Simulation summary

According to rev-vdW-DF2//r2SCAN+rVV10, the etch step (*Si)SiF3 + HF(g) + NH3(g) → *SiH + NH3(g) + SiF4(g) (HF breaking the last Si-Si back bond, with NH3 as the proton's relay; once the site has reacted with 2 HF) on Si(110) surface with each topmost Si atom bonded to one H atom (in-plane cell area of 1.25 nm²) (remark: not checked against measurements) has a co-adsorption energy of both molecules before reaction (negative if bound) of -0.92 eV.